CH2 adsorbed on Ru(0001) precovered with 3.1 Me-amd per nm², 1.59 nm² cell, Me-amd: N,N'-dimethylacetamidinate by rev-vdW-DF2 (remark: this method missed its lab check on clean surfaces; the clean surface's cell may differ in width) -> weakening of adsorption relative to the clean surface (positive if weaker) 0.23 eV
Rh(acac)(cod) adsorbed on Rh(211) precovered with 5.6 Al per nm², 1.78 nm² cell, acac: acetylacetonate, cod: 1,5-cyclooctadiene by r²SCAN+rVV10//rev-vdW-DF2 (remark: the same calculation in rev-vdW-DF2 missed its lab check on clean surfaces; it may split as it lands; the clean surface was searched harder than the layer; the slab's lower magnetic state isn't used) -> weakening of adsorption relative to the clean surface (positive if weaker) 0.50 eV
MoF5 on the Si-terminated tetragonal MoSi2(112) surface at an initial F coverage of 14.5 atoms/nm², 1.24 nm² cell by rev-vdW-DF2 (remark: this method missed its lab check on clean surfaces; the surface itself rearranges; the layer rearranges into a lower form than its reference; an adsorbed state may be short-lived; it may split as it lands; the layer has a lower arrangement that the search missed; may include a further rebuilding of the surface; it binds differently on the clean surface) -> weakening of adsorption relative to the clean surface (positive if weaker) 2.03 eV
HCl at Ni-terminated Ni2Si(100) (δ phase, b < a < c axis convention) precovered by 15.3 Si per nm², 1.05 nm² cell by RPBE//rev-vdW-DF2 (remark: the same calculation in rev-vdW-DF2 missed its lab check on clean surfaces; an adsorbed state may be short-lived; it binds differently on the clean surface) -> weakening of adsorption relative to the clean surface (positive if weaker) 0.13 eV
Co(CO)3(NO)* on Co/Si-terminated CoSi(100) precovered with 12.8 H*/nm², 1.17 nm² cell by r²SCAN+rVV10//rev-vdW-DF2 (remark: the same calculation in rev-vdW-DF2 missed its lab check on clean surfaces; the layer rearranges into a higher form than its reference, and a lower one may exist; an adsorbed state may be short-lived; it may split as it lands; a pose with a barely broken bond is lower; the slab's lower magnetic state isn't used) -> weakening of adsorption relative to the clean surface (positive if weaker) 1.22 eV
C2H5 adsorbed on Ir(111) precovered with 1.9 (EtCp) per nm², 1.61 nm² cell by RPBE//rev-vdW-DF2 (remark: the same calculation in rev-vdW-DF2 missed its lab check on clean surfaces; the clean surface's cell may differ in width) -> weakening of adsorption relative to the clean surface (positive if weaker) -0.05 eV
IrF6 adsorbed on Si-terminated IrSi(011) (axes b < a < c) precovered with 7.6 Cl per nm², 1.57 nm² cell by r²SCAN+rVV10//rev-vdW-DF2 (remark: the same calculation in rev-vdW-DF2 missed its lab check on clean surfaces; it may split as it lands) -> weakening of adsorption relative to the clean surface (positive if weaker) 2.13 eV
HCO adsorbed on Mo(321) precovered with 1.2 C6H6 per nm², 1.67 nm² cell by RPBE//rev-vdW-DF2 (remark: the same calculation in rev-vdW-DF2 missed its lab check on clean surfaces; the clean surface's cell may differ in width) -> weakening of adsorption relative to the clean surface (positive if weaker) 0.01 eV
SiH3Cl adsorbed on Ru/Si-terminated CsCl-type RuSi(110) precovered with 7.2 Cl per nm², 0.97 nm² cell by RPBE//rev-vdW-DF2 (remark: the same calculation in rev-vdW-DF2 missed its lab check on clean surfaces; the layer rearranges into a higher form than its reference, and a lower one may exist; an adsorbed state may be short-lived; it may split as it lands) -> weakening of adsorption relative to the clean surface (positive if weaker) 1.32 eV
Al(CH3)3 adsorbed on Al/Sc-terminated Al3Sc(111) precovered with 3.0 (Cp) per nm², 2.03 nm² cell by optB88-vdW//rev-vdW-DF2 (remark: the same calculation in rev-vdW-DF2 missed its lab check on clean surfaces; the surface itself rearranges; may include a further rebuilding of the surface; the clean surface's cell may differ in width; it binds differently on the clean surface) -> weakening of adsorption relative to the clean surface (positive if weaker) 0.41 eV
WO2Cl2 on the Si-terminated tetragonal WSi2(112) surface at an initial H coverage of 7.2 atoms/nm², 1.24 nm² cell by RPBE//rev-vdW-DF2 (remark: the same calculation in rev-vdW-DF2 missed its lab check on clean surfaces; the layer rearranges into a higher form than its reference, and a lower one may exist; it may split as it lands) -> weakening of adsorption relative to the clean surface (positive if weaker) 0.44 eV
RhCl3* on Al/Rh-terminated RhAl(110) precovered with 5.9 Cl*/nm², 1.01 nm² cell by r²SCAN+rVV10//rev-vdW-DF2 (remark: the same calculation in rev-vdW-DF2 missed its lab check on clean surfaces; an adsorbed state may be short-lived; it may split as it lands) -> weakening of adsorption relative to the clean surface (positive if weaker) 1.71 eV
SiH3CH3 adsorbed on Si-terminated MnP-type RhSi(011) (axes b < a < c) precovered with 8.8 Cl per nm², 1.58 nm² cell by rev-vdW-DF2 (remark: this method missed its lab check on clean surfaces; a pose with a barely broken bond is lower; an adsorbed state may be short-lived; it binds differently on the clean surface) -> weakening of adsorption relative to the clean surface (positive if weaker) 0.23 eV
Al(N(CH3)2)3 adsorbed on Al-terminated RuAl(100) precovered with 11.2 F per nm², 1.61 nm² cell by RPBE//rev-vdW-DF2 (remark: the same calculation in rev-vdW-DF2 missed its lab check on clean surfaces; the layer rearranges into a higher form than its reference, and a lower one may exist; the search may have missed a lower arrangement of the layer; it binds differently on the clean surface) -> weakening of adsorption relative to the clean surface (positive if weaker) 0.53 eV
SiH3CH3 adsorbed on Si-terminated CoSi2(111) precovered with 1.3 iPr-amd per nm², 1.49 nm² cell, iPr-amd: N,N'-diisopropylacetamidinate by optB88-vdW//rev-vdW-DF2 (remark: the same calculation in rev-vdW-DF2 missed its lab check on clean surfaces; the clean surface's cell may differ in width) -> weakening of adsorption relative to the clean surface (positive if weaker) -0.03 eV
Si3H8 adsorbed on a silicon-terminated Mo3Si(110) slab precovered with 7.4 bromine atoms per nm², 1.35 nm² cell by optB88-vdW//rev-vdW-DF2 (remark: the same calculation in rev-vdW-DF2 missed its lab check on clean surfaces; it may split as it lands; it binds differently on the clean surface) -> weakening of adsorption relative to the clean surface (positive if weaker) 1.42 eV
SiH2I2 adsorbed on Ni/Si-terminated NiSi(111) precovered with 1.9 (Cp) per nm², 1.54 nm² cell by RPBE//rev-vdW-DF2 (remark: the same calculation in rev-vdW-DF2 missed its lab check on clean surfaces; an adsorbed state may be short-lived; the clean surface's cell may differ in width; it binds differently on the clean surface) -> weakening of adsorption relative to the clean surface (positive if weaker) -0.05 eV
Pt(CH3)2(CO)2 adsorbed on Si-terminated PtSi(011) (axes b < a < c) precovered with 5.7 I per nm², 1.58 nm² cell by RPBE//rev-vdW-DF2 (remark: the same calculation in rev-vdW-DF2 missed its lab check on clean surfaces; the surface itself rearranges; it may split as it lands; it binds differently on the clean surface) -> weakening of adsorption relative to the clean surface (positive if weaker) 0.48 eV
Ni(CH2CHCH2)2 adsorbed on a silicon-terminated NiSi2(111) slab precovered with 7.8 chlorine atoms per nm², 1.15 nm² cell by r²SCAN+rVV10//rev-vdW-DF2 (remark: the same calculation in rev-vdW-DF2 missed its lab check on clean surfaces; it may split as it lands; it binds differently on the clean surface) -> weakening of adsorption relative to the clean surface (positive if weaker) 2.54 eV
NbCl5 adsorbed on the Si-terminated (10-12) face of NbSi2 after preadsorption of 6.5 CH3 species per nm², 1.53 nm² cell by optB88-vdW//rev-vdW-DF2 (remark: the same calculation in rev-vdW-DF2 missed its lab check on clean surfaces; the surface itself rearranges; includes a transfer of charge that depends on the cell, and is probably overstated; it may split as it lands; may include a further rebuilding of the surface; the clean surface was searched harder than the layer; it binds differently on the clean surface) -> weakening of adsorption relative to the clean surface (positive if weaker) 1.28 eV